Computed values

compound & space group & case & theory & result \\
\hline
tetragonal Rh4Pt(110) slab & I4/m, no. 87 & 8.5 Å film & DFT-LDA & WF 5.07 eV \\
Ca2Pt3AgGe4 & P-4m2 & neutral Ca vacancy, 30-atom cell & MGGAC & D(E) averaged from about 0.4 eV below to about 0.4 eV above E_F 0.421 states/eV per atom \\
rhombohedral Y3Sc2(11-20) slab & R-3m, no. 166 & 6.8 Å film & DFT (r2SCAN) & D(E) averaged from about 0.2 eV below to about 0.2 eV above E_F 2.084 states/eV per atom \\
trigonal La3RhPt2In3 & P31m, no. 157 & neutral In-site vacancy, 27-atom cell & DFT (r2SCAN) & D(E) averaged from about 0.4 eV below to about 0.4 eV above E_F 0.693 states/eV per atom \\